Calculated properties

| compound | system | functional | remark | ¹⁷O NMR quadrupolar coupling parameter C_Q [MHz] |
|---|---|---|---|---|
| amorphous InGaZnO4 quenched at 270 K/ps | O atom (bonded to 2 Ga; 3.07 Å from the defect) at an O vacancy (charge 0; the missing O was bonded to 2 In and 1 Zn; nearest metals Zn at 1.7 Å, In at 1.8 Å, In at 2.3 Å, Ga at 3.2 Å and Ga at 3.2 Å) | LAK on r2SCAN geometries | such values missed their lab check; a learned potential made the glass | 4.39 |